First-principles data

a-In–Ga–Zn–O with cation ratio In:Ga:Zn = 1:1:4, Zn atom (bonded to 4 O; 2.48 Å from the defect) at interstitial H (charge -1; as a hydroxyl; nearest metals Zn at 2.5 Å, Zn at 2.5 Å, Zn at 2.5 Å, Zn at 2.6 Å and Zn at 3.1 Å) / DFT (r2SCAN) (remark: such values missed their lab check; a learned potential made the glass; metals trap two of the electrons, and in HSE06 such forms are almost never as stable as charge +1) / ⁶⁷Zn quadrupole coupling C_Q (eQV_zz/h): -16.0 MHz / quadrupole asymmetry parameter η: 0.79
amorphous indium zinc oxide with an atomic In:Zn ratio of 1:1, Zn atom (bonded to 4 O; 2.66 Å from the defect) at interstitial H (charge +1; as a hydroxyl; nearest metals Zn at 2.5 Å, Zn at 2.6 Å, Zn at 2.6 Å, Zn at 2.7 Å and Zn at 2.7 Å) / LAK on r²SCAN geometries (remark: such values missed their lab check; a learned potential made the glass; the structure isn't a minimum in HSE06; includes a lasting rearrangement of the glass) / ⁶⁷Zn quadrupole coupling C_Q (eQV_zz/h): 31.8 MHz
a-In–Ga–Zn–O with cation ratio In:Ga:Zn = 2:1:1, Zn atom (bonded to 4 O at 1.89 to 2.16 Å), non-defective cell, melt-quench realization 2 / LAK on r²SCAN geometries (remark: such values missed their lab check; a learned potential made the glass) / ⁶⁷Zn quadrupole coupling C_Q (eQV_zz/h): 32.1 MHz
amorphous InGaZnO4 (cooled at 270 K/ps), Zn atom (bonded to 4 O; to 5 O without the defect; 2.59 Å from the defect) at an O vacancy (charge 0; the missing O was bonded to 1 In, 2 Ga and 1 Zn; nearest metals In at 1.2 Å, Ga at 1.7 Å, Ga at 2.3 Å, Zn at 2.6 Å and In at 3.6 Å) / LAK on r²SCAN geometries (remark: such values missed their lab check; a learned potential made the glass) / ⁶⁷Zn quadrupole coupling C_Q (eQV_zz/h): 20.2 MHz
a-In–Ga–Zn–O with cation ratio In:Ga:Zn = 1:3:2, Zn atom (neighbours O at 1.97, 2.04, 2.08 and 2.16 Å; nearest metal Ga at 3.15 Å; 3.43 Å from the defect) at interstitial H (charge +1; as a hydroxyl; nearest metals Ga at 2.4 Å, In at 2.7 Å, In at 2.7 Å, Ga at 3.0 Å and Zn at 3.3 Å) / LAK on r²SCAN geometries (remark: such values missed their lab check; a learned potential made the glass) / ⁶⁷Zn quadrupole coupling C_Q (eQV_zz/h): 35.1 MHz / quadrupole asymmetry parameter η: 0.40
amorphous indium zinc oxide with an atomic In:Zn ratio of 1:3, Zn atom (bonded to 4 O; 3.82 Å from the defect) at an O vacancy (charge 0; the missing O was bonded to 1 In and 3 Zn; nearest metals Zn at 1.6 Å, Zn at 1.8 Å, In at 1.9 Å, Zn at 3.1 Å and Zn at 3.2 Å) / LAK on r²SCAN geometries (remark: such values missed their lab check; a learned potential made the glass; it may ionize in a larger cell) / ⁶⁷Zn quadrupole coupling C_Q (eQV_zz/h): -17.2 MHz
a-In–Ga–Zn–O with cation ratio In:Ga:Zn = 5:1:3, Zn atom (bonded to 4 O; 3.56 Å from the defect) at interstitial H (charge -1; as H on metal; nearest metals In at 1.8 Å, Zn at 1.9 Å, In at 2.7 Å, Zn at 2.8 Å and Zn at 3.6 Å) / HSE06 on r²SCAN geometries (remark: such values missed their lab check; a learned potential made the glass; usually not the lowest form at this charge) / ⁶⁷Zn quadrupole coupling C_Q (eQV_zz/h): -21.3 MHz
amorphous In-Ga-Zn oxide (In:Ga:Zn = 1:1:2), Zn atom (bonded to 4 O at 1.97 to 2.09 Å), defect-free, quenched sample 2 / r²SCAN with semicore states (remark: such values missed their lab check; a learned potential made the glass) / ⁶⁷Zn quadrupole coupling C_Q (eQV_zz/h): -22.1 MHz
a-In–Ga–Zn–O with cation ratio In:Ga:Zn = 3:1:1, Zn atom (bonded to 4 O at 1.95 to 2.15 Å), non-defective cell, melt-quench realization 4 / r²SCAN with semicore states (remark: such values missed their lab check; a learned potential made the glass) / ⁶⁷Zn quadrupole coupling C_Q (eQV_zz/h): 28.3 MHz
amorphous gallium zinc oxide with an atomic Ga:Zn ratio of 1:2, Zn atom (bonded to 4 O; 3.49 Å from the defect) at an O vacancy (charge 0; the missing O was bonded to 2 Ga and 1 Zn; nearest metals Ga at 1.6 Å, Ga at 1.6 Å, Zn at 2.9 Å, Zn at 3.4 Å and Zn at 3.4 Å) / LAK on r²SCAN geometries (remark: such values missed their lab check; a learned potential made the glass; includes a lasting rearrangement of the glass) / ⁶⁷Zn quadrupole coupling C_Q (eQV_zz/h): -20.2 MHz
amorphous indium zinc oxide with an atomic In:Zn ratio of 5:1, Zn atom (bonded to 5 O; 3.82 Å from the defect) at an O vacancy holding one H (charge +1; as H on metal; the missing O was bonded to 4 In; nearest metals In at 2.0 Å, In at 2.2 Å, In at 2.8 Å, In at 3.0 Å and In at 3.6 Å) / LAK on r²SCAN geometries (remark: such values missed their lab check; a learned potential made the glass) / ⁶⁷Zn quadrupole coupling C_Q (eQV_zz/h): 35.5 MHz
a-In–Ga–Zn–O with cation ratio In:Ga:Zn = 3:1:2, Zn atom (bonded to 4 O at 1.94 to 2.08 Å), non-defective cell, melt-quench realization 1 / DFT (r2SCAN) (remark: such values missed their lab check; a learned potential made the glass) / ⁶⁷Zn quadrupole coupling C_Q (eQV_zz/h): 17.3 MHz / quadrupole asymmetry parameter η: 0.87
amorphous gallium zinc oxide with an atomic Ga:Zn ratio of 1:5, Zn atom (neighbours O at 1.88, 1.99 and 2.03 Å; H at 1.63 Å; nearest metal Zn at 2.65 Å; 1.63 Å from the defect) at an O vacancy holding one H (charge +1; as H on metal; the missing O was bonded to 4 Zn; nearest metals Zn at 1.7 Å, Zn at 2.1 Å, Zn at 2.7 Å, Zn at 2.7 Å and Ga at 3.2 Å) / DFT (r2SCAN) (remark: such values missed their lab check; a learned potential made the glass) / ⁶⁷Zn quadrupole coupling C_Q (eQV_zz/h): -17.1 MHz / quadrupole asymmetry parameter η: 0.08
a-In–Ga–Zn–O with cation ratio In:Ga:Zn = 2:1:2, Zn atom (bonded to 5 O; 3.76 Å from the defect) at an O vacancy holding one H (charge -1; as H on metal; the missing O was bonded to 1 In, 1 Ga and 1 Zn; nearest metals Ga at 1.9 Å, Zn at 1.9 Å, In at 2.2 Å, In at 3.5 Å and Ga at 3.5 Å) / HSE06 on r²SCAN geometries (remark: such values missed their lab check; a learned potential made the glass; it may ionize in a larger cell; metals trap two of the electrons, and in HSE06 such forms are almost never as stable as charge +1) / ⁶⁷Zn quadrupole coupling C_Q (eQV_zz/h): -5.6 MHz
amorphous indium zinc oxide with an atomic In:Zn ratio of 1:2, Zn atom (bonded to 3 O; to 4 O without the defect; 1.67 Å from the defect) at an O vacancy (charge 0; the missing O was bonded to 2 In and 2 Zn; nearest metals Zn at 1.7 Å, In at 1.8 Å, In at 2.1 Å, Zn at 2.9 Å and Zn at 3.5 Å) / LAK on r²SCAN geometries (remark: such values missed their lab check; a learned potential made the glass; it may ionize in a larger cell) / ⁶⁷Zn quadrupole coupling C_Q (eQV_zz/h): 13.1 MHz
amorphous indium zinc oxide with an atomic In:Zn ratio of 1:5, Zn atom (bonded to 4 O; 2.90 Å from the defect) at an O vacancy (charge +2; the missing O was bonded to 4 Zn; nearest metals Zn at 1.7 Å, Zn at 2.1 Å, Zn at 2.9 Å, Zn at 2.9 Å and Zn at 3.0 Å) / HSE06 on r²SCAN geometries (remark: such values missed their lab check; a learned potential made the glass) / ⁶⁷Zn quadrupole coupling C_Q (eQV_zz/h): 28.1 MHz
a-In–Ga–Zn–O with cation ratio In:Ga:Zn = 1:3:6, Zn atom (bonded to 4 O at 1.83 to 2.10 Å), non-defective cell, melt-quench realization 4 / LAK on r²SCAN geometries (remark: such values missed their lab check; a learned potential made the glass) / ⁶⁷Zn quadrupole coupling C_Q (eQV_zz/h): -27.8 MHz
amorphous In-Ga-Zn oxide (In:Ga:Zn = 1:2:1), Zn atom (neighbours O at 1.96, 2.00 and 2.00 Å; H at 1.64 Å; nearest metal Zn at 2.89 Å; 1.64 Å from the defect) at an O vacancy holding two H (charge 0; as two H on metals; the missing O was bonded to 1 Ga and 3 Zn; nearest metals Zn at 1.7 Å, Zn at 1.9 Å, Zn at 1.9 Å, Ga at 2.4 Å and In at 3.5 Å) / DFT (r2SCAN) (remark: such values missed their lab check; a learned potential made the glass; includes a lasting rearrangement of the glass) / ⁶⁷Zn quadrupole coupling C_Q (eQV_zz/h): 16.8 MHz / quadrupole asymmetry parameter η: 0.81
amorphous In-Ga-Zn oxide (In:Ga:Zn = 5:1:6), Zn atom (bonded to 4 O at 1.91 to 2.10 Å) (the higher in coupling of 2 such), defect-free, quenched sample 3 / r²SCAN with semicore states (remark: such values missed their lab check; a learned potential made the glass) / ⁶⁷Zn quadrupole coupling C_Q (eQV_zz/h): 26.7 MHz
amorphous gallium zinc oxide with an atomic Ga:Zn ratio of 1:1, Zn atom (bonded to 4 O at 1.87 to 2.07 Å), non-defective cell, melt-quench realization 2 / LAK on r²SCAN geometries (remark: such values missed their lab check; a learned potential made the glass) / ⁶⁷Zn quadrupole coupling C_Q (eQV_zz/h): -23.1 MHz
a-In–Ga–Zn–O with cation ratio In:Ga:Zn = 2:2:1, Zn atom (bonded to 4 O at 1.91 to 2.09 Å), non-defective cell, melt-quench realization 6 / DFT (r2SCAN) (remark: such values missed their lab check; a learned potential made the glass; the sign means little, as η is near 1) / ⁶⁷Zn quadrupole coupling C_Q (eQV_zz/h): 19.8 MHz / quadrupole asymmetry parameter η: 0.95
a-In–Ga–Zn–O with cation ratio In:Ga:Zn = 4:2:3, Zn atom (bonded to 4 O; 2.37 Å from the defect) at interstitial H (charge +1; as a hydroxyl; nearest metals Zn at 2.4 Å, In at 2.4 Å, In at 2.7 Å, In at 2.8 Å and In at 3.0 Å) / LAK on r²SCAN geometries (remark: such values missed their lab check; a learned potential made the glass) / ⁶⁷Zn quadrupole coupling C_Q (eQV_zz/h): 28.8 MHz